First-principles data

gas-phase reaction of Rh(hfac)(CO)2 with HCOOH giving Rh(HCOO)(CO)2 and hexafluoroacetylacetone (enol form), Hhfac: hexafluoroacetylacetone (enol), hfac: hexafluoroacetylacetonate by ωB97X-D3(BJ) → entropy of reaction at 298 K and 1 bar 16.8 J/(mol K), ΔZPVE from reactants to products 0.9 kJ/mol
formation of RhH2(CH3)(PF3)3 from RhH(PF3)3 and CH4 by gas-phase oxidative addition by ωB97X-D3(BJ) → entropy of reaction at 298 K and 1 bar -145.4 J/(mol K), ΔZPVE from reactants to products 5.1 kJ/mol
the gas-phase protolysis Ti(CH3O)Cl3 + CH3OH → Ti(CH3O)2Cl2 + HCl by ωB97X-D3(BJ) → entropy of reaction at 298 K and 1 bar -9.4 J/(mol K), ΔZPVE from reactants to products -10.6 kJ/mol
homogeneous gas-phase protolytic reaction between WOCl4 and CH3CH2OH producing WO(CH3CH2O)Cl3 and HCl by ωB97X-D3(BJ) → entropy of reaction at 298 K and 1 bar -17.1 J/(mol K), ΔZPVE from reactants to products -9.3 kJ/mol